Calculated properties

1. Ti2GeN [P63/mmc, no. 194]: r2SCAN meta-GGA net magnetization 0.00 μB/atom
2. Zr3HfO8(102) [I-42m, no. 121]: r2SCAN meta-GGA surface energy per unit area 1.81 J/m²
3. Cu2CdSiTe2Se2 [Fmm2]: HSE06 hybrid DFT theoretical energy gap 1.18 eV
4. K4MgS3 [P-1]: r2SCAN+rVV10 density 2.14 g/cm^3, ΔE vs. competing phases 32 meV per atom, cohesive energy per atom 3.26 eV atom⁻¹
5. Ti3C2As [P63/mmc]: r2SCAN meta-GGA shear modulus 99 GPa, Young's modulus 256 GPa
6. PaSr2N3 [C2/m, no. 12], neutral v(N): r2SCAN+rVV10 ΔM_tot per vacancy 0.00 Bohr magnetons
7. Ge2Si5H2(001) [Aem2, no. 39]: r2SCAN+D4 surface energy per unit area 0.05 J/m²
8. Sr3B2O6 [R-3c, no. 167]: GGA-PBEsol density 4.34 g/cm^3, ΔE vs. competing phases -76 meV per atom